Simulation summary

Task: estimate the DD-PBE0 result for the nitrogen-on-oxygen substitutional defect in amorphous indium-gallium-zinc oxide (In:Ga:Zn molar ratio of 3:2:1) (at an O site originally bonded to Ga at 1.88 Å, Zn at 2.15 Å, In at 2.17 Å, Ga at 2.25 Å, Fermi level at the conduction band minimum, against ½N2 and ½O2) (remark: a learned potential made the glass; not checked against measurements, and a related check on crystals missed; a single hole may be bound too weakly; one site in one model).
Answer: energy required to form the defect in charge state 0 4.51 eV

Task: estimate the optB86b-vdW on r²SCAN geometries result for cobalt diffusion via vacancies in CoSi2 (Fm-3m, no. 225) (self-diffusion, chemical potential range limited by elemental solids or spontaneous vacancy formation, neighboring compounds on the phase diagram disregarded) (remark: the same calculation in r2SCAN missed its lab check; diffusion in real samples may be far faster).
Answer: activation energy of diffusion with equilibrium vacancies, Co-rich 4.51 eV and activation energy of diffusion with equilibrium vacancies, Si-rich 3.17 eV

Q: What does rev-vdW-DF2 give for Si2Cl6/NiSi(111) with mixed Ni/Si termination (remark: this method missed its lab check)?
A: The adsorption energy ΔE_ads (exothermic negative) is -0.54 eV and the formation energy referenced to gas-phase HCl, SiH4 and H2 is -5.29 eV.

Q: What does r²SCAN+rVV10//rev-vdW-DF2 give for the reaction TiCpCl3* + Al(CH3)2* → TiCpCl2* + Al(CH3)2Cl* on Al-terminated γ-TiAl(110) (remark: this method puts whole depositions too far uphill; the energy of spin polarization is rev-vdW-DF2's; the slab's lower magnetic state isn't used)?
A: The energy of reaction with all species adsorbed separately is -1.40 eV.

Q: What does r²SCAN+rVV10 give for a shorted capacitor of wurtzite Al0.67Sc0.33N (0001) on Pt(111) and under Ti-ended TiN(111) (8 cation planes thick, ordered alloy with zigzag chains of the rarer cation, fcc Pt and rock-salt TiN strained to fit the film, abrupt single-domain model, polarized toward the top interface, planes counted from the interface that the polarization points away from) (remark: not checked against measurements; the top electrode is strained by up to 5.6%)?
A: The polar cation–anion off-centring along the film normal in cation layer 7 is 0.49 Å and the polar cation–anion off-centring along the film normal in cation layer 8 is 0.53 Å.

Task: estimate the ωB97M-V//ωB97X-D3(BJ) result for gaseous Ru(CO)4 (name: tetracarbonylruthenium).
Answer: positive-ion energy change on relaxing from the neutral's geometry -1.01 eV and anion relaxation energy (E_relaxed − E_neutral geometry) -0.32 eV

Q: What does HSE06 hybrid DFT give for a-InGaZnO4 with interstitial F (at a site where it rests at charge -1 as a fluoride ion, with F bonded to Ga at 2.06 Å, Ga at 2.23 Å, In at 2.24 Å, In at 2.61 Å, Fermi level at the conduction band minimum, against ½F2) (remark: a learned potential made the glass; not checked against measurements; one site in one model)?
A: The energy required to form the defect in charge state -1 is -2.76 eV.

Task: estimate the RPBE//rev-vdW-DF2 result for Al(CH3)Cl2_ads on copper (111) (remark: the same calculation in rev-vdW-DF2 missed its lab check).
Answer: adsorption energy ΔE_ads (exothermic negative) -0.15 eV and ΔE_f [Al(s), CH4(g), HCl(g), H2(g) reference] -1.57 eV

Q: What does PBE0-D3(BJ)//ωB97X-D3(BJ) give for the product complex of the gas-phase ligand exchange NbF5 + Si2H6 → NbHF4 + SiH3SiH2F (singlet) (remark: not checked against measurements)?
A: The H_rel (298 K, separated reactants as zero) is 23.4 kJ mol⁻¹.

Task: estimate the ωB97M-V/SMD//B3LYP-D4 with 12 explicit outer waters plus a DLPNO-CCSD(T) correction found without them result for the substitution step from [VO2F(OH)]⁻ to [VO2F2]⁻ in water (HF consumed, H2O released) (remark: not checked against measurements, and ωB97M-V/SMD's mean absolute error on binding constants is 1.8 log units; a large T1 diagnostic).
Answer: log10 equilibrium constant (25 °C) 1.1

Q: What does DFT (PBEsol) give for the band of the O-H stretch of OH bonded to Si (2 modes per cell) on amorphous SiO2 with 4.1 OH per nm² (1.5 nm² cell) (remark: not checked against measurements; one small patch, and a learned potential made the glass; rough, from few k-points)?
A: The per-cell infrared absorption intensity summed over x and y in the surface plane is 150 km/mol.

Task: estimate the DFT-LDA result for perovskite SrTiO3 ((111) film at +0.5% biaxial strain, space group Cc, pseudocubic axes a ≤ b ≤ c, single domain at 0 K and fixed strain) (remark: the same calculation in r2SCAN+rVV10 missed its lab check; functionals disagree on how polar it is; seems to include a switch that may be irreversible; the cell is polar, so this may be a frozen ferroelectric's response; r2SCAN+rVV10 missed a lab check of how strain shifts anatase's soft mode; omits the quantum motion that keeps real SrTiO3 non-polar).
Answer: induced polarization along the film normal at E = 1 MV/cm (softer bias polarity) 32.50 μC/cm² and electrostatic energy density stored at 1 MV/cm in the dielectrically softer direction along the film normal 6.03 J/cm³

Task: estimate the r2SCAN meta-GGA result for P42/nmc-phase HfO2 whose cation sites are 12.5% Er and whose O sites are 3.12% vacant, the vacancies compensating the dopant (unstressed, disorder represented by a single Hf28Er4O62 quasirandom cell) (remark: not checked against measurements; the tetragonal cell is distorted, and is tetragonal only on average).
Answer: pseudocubic short-axis length 5.111 Å, b_pc (a_pc ≤ b_pc ≤ c_pc) 5.113 Å and longest pseudocubic axis 5.143 Å

Task: estimate the r²SCAN + SOC result for TaCoB2 (Pnma) (r2SCAN structure, axes b < a < c).
Answer: ballistic conductance per unit area across the (111) plane 0.241 ×10¹⁵ S/m²

Q: What does r2SCAN meta-GGA give for interstitial hydrogen in β-Si3N4 (total magnetic moment 1 μB for q = 0 and 0 μB for q = -1, metastable configuration at q = -1) (remark: one charge is never the lowest (negative U); other motions may carry the capture; one vibration describes it poorly; such barriers missed their lab check, and real ones can be far lower)?
A: The non-radiative electron-capture barrier by Marcus theory, starting from charge state 0 is 0.15 eV.

Q: What does r²SCAN ΔSCF on r²SCAN+rVV10 geometries give for an N atom (in C9H24HfN3; bonded to 2 C and Hf, and to Hf of the surface; one of 2 alike) of the adsorbed product of the step Hf(NEtMe)4 → Hf(NEtMe)3* + NEtMe* on bare monoclinic HfO2(-111) (coverage 0.76 per nm²) (remark: its lab check passed, but had no case like this; the product may have lower forms)?
A: The N 1s core ionization energy (relative to the vacuum level of the surface with no adsorbate, calibrated using one experimental peak) is 403.28 eV.

Q: What does r²SCAN+rVV10 give for a full inhibitor layer of butylsilane (bound by SiH3(nBu) → SiC4H10* + H2) on bare Ru(0001) slab (1.57 nm² supercell, coverage of 6.3 molecules/nm²) (remark: some protons have moved)?
A: The largest gap diameter with the least tightly bound molecule missing is 0.6 Å, the van der Waals surface coverage is 1, the D_max of the openings in the layer is 0.0 Å and the mean vertical distance from the surface to the molecules' topmost atoms is 7.8 Å.

Task: estimate the HSE06-D3(BJ) on r²SCAN+rVV10 geometries result for a 5-layer stack of WSe2 in AbA CaC AbA CaC AbA stacking (sites lettered from the bottom, anions in capitals) (remark: not checked against measurements).
Answer: out-of-plane potential difference (top minus bottom, in vacuum) 0.0 mV and out-of-plane dipole moment per unit area P_2D (positive upward) 0.000 pC/m

Task: estimate the HSE06 on r²SCAN geometries result for an O atom (bonded to 1 In and 2 Ga; 3.35 Å from the defect) at an O vacancy holding one H (charge +1; as H on metal; the missing O was bonded to 1 In and 2 Ga; nearest metals Ga at 1.8 Å, In at 2.2 Å, Ga at 2.3 Å, Ga at 3.4 Å and Ga at 3.7 Å) in a-InGaO (In:Ga = 1:5) (remark: such values missed their lab check; a learned potential made the glass).
Answer: C_Q(¹⁷O) 5.77 MHz

Task: estimate the ωB97M-V//ωB97X-D3(BJ) result for gaseous Al(tBu) (name: (tert-butyl)aluminium).
Answer: ionisation energy (vertical) 7.19 eV and IE_ad 6.91 eV

Q: What does rev-vdW-DF2 give for ligand dissociation (Al(CH3CH(CH2)CH3)3I* → Al(CH3CH(CH2)CH3)2I* + CH3CH(CH2)CH3*) on the Al/Sc termination of Al3Sc(111) (remark: this method missed its lab check; an adsorbate has partly split)?
A: The transition-state energy relative to the adsorbed reactant is 0.50 eV.

Q: What does r²SCAN+rVV10 give for the reaction Si-N + NH3 → Si-NH2 + H-N of one molecule with one Si-N bond in amorphous SiBCN network in which 8% of the atoms are hydrogen (simulation cell Si28B24N54C8H10) (at one 1.67 Å bond picked as typical, with the attacked Si bonded to 3 N and 1 C, and the leaving N to 3 Si at angles of 124° and 140° to the bond, at the transition state) (remark: the glass is a bond-switching model; other bonds change too; the attacked bond doesn't fully break)?
A: The atoms-in-molecules (AIM) charge on the Si undergoing attack is 2.99 e, the Bader charge q(N) of the leaving atom is -2.20 e, the net Bader charge on the reacting molecule's N is -1.50 e and the Bader charge on the transferred H atom is 0.48 e.

Task: estimate the DFT-LDA result for anatase TiO2 with 2 Te for Ti in 8 formula units (one quasi-random cell, stress-free) (remark: the same calculation in r2SCAN+rVV10 missed its lab check; these methods wrongly put other TiO2 phases below rutile).
Answer: relative phase energy E − E(rutile) -21.7 meV per formula unit

Q: What does PBEsol on rescaled r²SCAN geometries give for a free-standing 0.8 nm thick (100) film of CuAl2 (I4/mcm) (8 atomic layers, both faces Al-terminated and cut 1.09 Å above the next Al layer, with 3.5 F atoms/nm² adsorbed in an ordered layer on the top face, 300 K, current along [001]) (remark: not checked against measurements)?
A: The ballistic Landauer conductance per unit width at μ − E_F = -0.2 eV is 7.92 G₀/nm, the ballistic Landauer conductance per unit width at μ − E_F = -0.1 eV is 8.06 G₀/nm, the ballistic Landauer conductance per unit width at μ − E_F = +0.1 eV is 7.36 G₀/nm and the ballistic Landauer conductance per unit width at μ − E_F = +0.2 eV is 7.63 G₀/nm.